| Crystal | Symmetry | System | Method | Remark | Computed occupied-unoccupied gap [eV] |
|---|---|---|---|---|---|
| Al5As4Sb | Cm | neutral Al vacancy (site 5 of 5), 50-atom cell | HSE06 | - | 0.000 |
| CdZnSeTe | No. 31 | zinc-site indium (InZn), 1 out of 8 | optPBE-vdW | - | 0.000 |
| CuAu-type CuInS2 | - | indium-site iridium (IrIn), 1 out of 8 | r2SCAN+rVV10 | - | 0.000 |
| MgGa2Te4 | R-3m | I substituting for Te (3-fold site), 6.25% I | r2SCAN+D3(BJ) | - | 0.000 |
| MgPbSnSe3 | No. 156 | tin-site gallium (GaSn), 1 out of 4 | r2SCAN | - | 0.000 |
| Ag2HgSiSSe3 | No. 8 | sulfur-site tellurium (TeS), 1 out of 4 | LDA | - | 0.000 |
| CdHg3Se3Te | R3m | - | r2SCAN | - | 0.000 |
| In4P2AsSb | Amm2 | - | r2SCAN+SOC | - | 0.056 |
| ScIn2AlN4 | No. 10 | nitrogen-site carbon (CN) (next to 2 Al, 3 In and 1 Sc), 1 out of 16 | DD-r2SCANH | - | 0.000 |
| chalcopyrite CdSnP2 | - | cadmium-site nickel (NiCd), 25% Ni doping | vdW-DF3-opt2 | - | 0.000 |
| ScIn3Al4N8 | No. 156 | aluminum-site cadmium (CdAl) (site 2 of 4), 25% Cd doping | BEEF-vdW | doubtful: the moment doesn't fit the electron count, so bands are partly filled on this k-mesh | 0.000 |
| SnSi15 | No. 25 | silicon-site arsenic (AsSi) (site 2 of 11), 1 out of 30 | LDA | - | 0.000 |